When Ag₃CuF₈ (C222, #21) is calculated with HSE, the computed bandgap energy is 1.2 eV.
When Sr3Cu2Zn2Sb4 (P-3m1) is calculated with HSE, the computed bandgap energy is 0.0 eV.